gaseous Ir(NH3), name: ammineiridium by binary-encounter-Bethe (BEB) theory on G0W0 levels//ωB97X-D3(BJ) (remark: not checked against measurements) → electron collisional ionisation rate coefficient in a Maxwellian plasma with kT_e = 2 eV 3.1e-15 m³/s, electron collisional ionisation rate coefficient in a Maxwellian plasma with kT_e = 3 eV 1.3e-14 m³/s, electron collisional ionisation rate coefficient in a Maxwellian plasma with kT_e = 5 eV 4.8e-14 m³/s, electron collisional ionisation rate coefficient in a Maxwellian plasma with kT_e = 10 eV 1.6e-13 m³/s
gaseous HfCl2(NMe2), name: dichloro(dimethylamido)hafnium by binary-encounter-Bethe (BEB) theory on G0W0 levels//ωB97X-D3(BJ) (remark: not checked against measurements) → electron collisional ionisation rate coefficient in a Maxwellian plasma with kT_e = 2 eV 9.2e-16 m³/s, electron collisional ionisation rate coefficient in a Maxwellian plasma with kT_e = 3 eV 5.7e-15 m³/s, electron collisional ionisation rate coefficient in a Maxwellian plasma with kT_e = 5 eV 3.2e-14 m³/s, electron collisional ionisation rate coefficient in a Maxwellian plasma with kT_e = 10 eV 1.5e-13 m³/s
gaseous ScEt2(OH), name: diethyl(hydroxo)scandium by binary-encounter-Bethe (BEB) theory on G0W0 levels//ωB97X-D3(BJ) (remark: not checked against measurements) → electron collisional ionisation rate coefficient in a Maxwellian plasma with kT_e = 2 eV 8.6e-16 m³/s, electron collisional ionisation rate coefficient in a Maxwellian plasma with kT_e = 3 eV 5.5e-15 m³/s, electron collisional ionisation rate coefficient in a Maxwellian plasma with kT_e = 5 eV 3.1e-14 m³/s, electron collisional ionisation rate coefficient in a Maxwellian plasma with kT_e = 10 eV 1.4e-13 m³/s
gaseous Sc(NH2), name: amidoscandium by binary-encounter-Bethe (BEB) theory on G0W0 levels//ωB97X-D3(BJ) (remark: not checked against measurements) → electron collisional ionisation rate coefficient in a Maxwellian plasma with kT_e = 2 eV 2.3e-15 m³/s, electron collisional ionisation rate coefficient in a Maxwellian plasma with kT_e = 3 eV 9e-15 m³/s, electron collisional ionisation rate coefficient in a Maxwellian plasma with kT_e = 5 eV 3.1e-14 m³/s, electron collisional ionisation rate coefficient in a Maxwellian plasma with kT_e = 10 eV 9.5e-14 m³/s
gaseous Be(OH), name: hydroxoberyllium by binary-encounter-Bethe (BEB) theory on G0W0 levels//ωB97X-D3(BJ) (remark: not checked against measurements) → electron collisional ionisation rate coefficient in a Maxwellian plasma with kT_e = 2 eV 2.8e-16 m³/s, electron collisional ionisation rate coefficient in a Maxwellian plasma with kT_e = 3 eV 1.6e-15 m³/s, electron collisional ionisation rate coefficient in a Maxwellian plasma with kT_e = 5 eV 8.1e-15 m³/s, electron collisional ionisation rate coefficient in a Maxwellian plasma with kT_e = 10 eV 3.4e-14 m³/s
gaseous Cu(OMe)2, name: dimethoxocopper by binary-encounter-Bethe (BEB) theory on G0W0 levels//ωB97X-D3(BJ) (remark: not checked against measurements) → electron collisional ionisation rate coefficient in a Maxwellian plasma with kT_e = 2 eV 2.8e-16 m³/s, electron collisional ionisation rate coefficient in a Maxwellian plasma with kT_e = 3 eV 2.3e-15 m³/s, electron collisional ionisation rate coefficient in a Maxwellian plasma with kT_e = 5 eV 1.5e-14 m³/s, electron collisional ionisation rate coefficient in a Maxwellian plasma with kT_e = 10 eV 8.1e-14 m³/s